Computed values

formula & system & method & remark & thermochemical threshold at 0 K [eV] \\
\hline
the gas-phase dissociative electron attachment e⁻ + NiCp(OH) → NiCp + OH⁻ & - & PBE0-D3(BJ)//ωB97X-D3(BJ) & not checked against measurements & 2.44 \\
gas-phase dissociative attachment (e + CoBr(CO) → CO + CoBr⁻) & - & PBE0-D3(BJ)//ωB97X-D3(BJ) & not checked against measurements; a ground state's spin is unsure & 0.42 \\
gas-phase dissociative electron attachment e⁻ + Si(nPr)(OMe)3 → Si(nPr)(OMe)2⁻ + OCH3 & - & PBE0-D3(BJ)//ωB97X-D3(BJ) & not checked against measurements & 3.86 \\
electron-impact dissociative attachment of ZrH₃Cl gas forming ZrH₂Cl and H⁻ & - & CCSD(T)//ωB97X-D3(BJ) & not checked against measurements; a structure keeps a stray imaginary mode & 2.33 \\
gas-phase dissociative electron attachment e⁻ + IrH(chd) → Ir(chd) + H⁻ & chd: 1,3-cyclohexadiene & ωB97M-V//ωB97X-D3(BJ) & not checked against measurements & 3.05 \\
NO + Br⁺ + 2e⁻ channel in the electron ionization of gas-phase BrNO & - & B2GP-PLYP-D3(BJ)//ωB97X-D3(BJ) & not checked against measurements & 12.73 \\
gas-phase dissociative ionization e⁻ + OtBu → Me2CO + CH3⁺ + 2 e⁻ & parent molecule: tert-butoxyl radical & PBE0-D3(BJ)//ωB97X-D3(BJ) & not checked against measurements & 10.18 \\
GaCl(OSiH₃) + Cl⁺ + 2e⁻ channel in the electron ionization of gas-phase GaCl₂(OSiH₃) & - & ωB97M-V//ωB97X-D3(BJ) & not checked against measurements & 17.15 \\
gas-phase dissociative electron attachment e⁻ + MoO2MeCl → MoO2Cl + CH3⁻ & - & r2SCAN-D4//ωB97X-D3(BJ) & not checked against measurements & 3.03 \\
gas-phase dissociative electron attachment e⁻ + VO(OMe)2 → V(OMe)2⁻ + O & - & PBE0-D3(BJ)//ωB97X-D3(BJ) & not checked against measurements & 5.52 \\
formation of the ZrCl₂⁺/NH₂⁻ ion pair in electron collisions with free ZrCl₂(NH₂) molecules & - & PBE0-D3(BJ)//ωB97X-D3(BJ) & not checked against measurements & 11.13 \\
the gas-phase dissociative electron attachment e⁻ + SeOCl2 → SeOCl⁻ + Cl & - & B2GP-PLYP-D3(BJ)//ωB97X-D3(BJ) & not checked against measurements; a ground state's spin is unsure & -0.02 \\
the gas-phase dissociative electron attachment e⁻ + Si(nPr)Cl → Si(nPr) + Cl⁻ & - & B2GP-PLYP-D3(BJ)//ωB97X-D3(BJ) & not checked against measurements & 0.96 \\
gas-phase dissociative ionization e⁻ + InMe(nBu) → In(nBu)⁺ + CH3 + 2 e⁻ & - & PBE0-D3(BJ)//ωB97X-D3(BJ) & not checked against measurements & 7.88 \\
the gas-phase ion-pair formation e⁻ + RuF2(CO)2 → RuF2(CO)⁻ + CO⁺ + e⁻ & - & CCSD(T)//ωB97X-D3(BJ) & not checked against measurements; a ground state's spin is unsure & 12.39 \\
SiClBr₂ + F⁺ + 2e⁻ channel in the electron ionization of gas-phase SiFClBr₂ & - & B2GP-PLYP-D3(BJ)//ωB97X-D3(BJ) & not checked against measurements & 23.75 \\
gas-phase dissociative ionization e⁻ + AlMe(OMe)2 → AlMe(OMe)⁺ + OCH3 + 2 e⁻ & - & ωB97M-V//ωB97X-D3(BJ) & not checked against measurements & 11.20 \\
ionizing electron–GaH₂(NH₂) collision in the gas phase that yields the GaH₂ cation, a neutral NH₂ fragment and 2 free electrons & - & ωB97M-V//ωB97X-D3(BJ) & not checked against measurements & 10.92 \\
electron-induced heterolytic cleavage ZrOI → ZrI⁺ + O⁻ in the gas phase & - & PBE0-D3(BJ)//ωB97X-D3(BJ) & not checked against measurements & 12.77 \\
dissociative electron attachment to gas-phase MoBr₄ yielding MoBr₃⁻ + Br & - & ωB97M-V//ωB97X-D3(BJ) & not checked against measurements & -0.14 \\
gas-phase dissociative attachment (e + SiO(OH) → OH + SiO⁻) & - & ωB97M-V//ωB97X-D3(BJ) & not checked against measurements & 2.48 \\
the gas-phase dissociative electron attachment e⁻ + SiCpH3 → SiH3 + Cp⁻ & - & B2GP-PLYP-D3(BJ)//ωB97X-D3(BJ) & not checked against measurements & 1.16 \\
the gas-phase dissociative electron attachment e⁻ + NbBr3 → NbBr2 + Br⁻ & - & ωB97M-V//ωB97X-D3(BJ) & not checked against measurements & 0.36 \\
dissociative electron attachment to gas-phase SbCl₂I yielding SbClI⁻ + Cl & - & B2GP-PLYP-D3(BJ)//ωB97X-D3(BJ) & not checked against measurements; a ground state's spin is unsure & 1.27 \\